Task: estimate the HSE06 result for C_Si–H_i in 3C-silicon carbide (F-43m, #216) (3C polytype, charge 0, spin 1/2, about C3v symmetry, nucleus: C with 4 Si at 1.88 to 1.89 Å, 5.07 Å from the atom with the most spin).
Answer: isotropic ¹³C hyperfine coupling a 7.02 MHz, axial ¹³C hyperfine coupling b (A∥ = a + 2b) 0.16 MHz, net spin on the atom (in its Voronoi cell) 0.002 electrons, net s spin on the atom (in its PAW sphere) 0.001 electrons and net p spin on the atom (in its PAW sphere) 0.001 electrons

Task: estimate the r²SCAN on HSE06 geometries result for Be on C's site in C (Fd-3m) (charge 0, spin 1, about Cs symmetry, nucleus: C with 4 C at 1.50 to 1.55 Å, 1.5 Å from the atom with the most spin, mean of 2 alike, the higher in isotropic coupling's size of 2 such) (remark: in a test radical the isotropic part was over 25% off the all-electron value).
Answer: isotropic ¹³C hyperfine coupling a -4.42 MHz and axial ¹³C hyperfine coupling b (A∥ = a + 2b) 1.37 MHz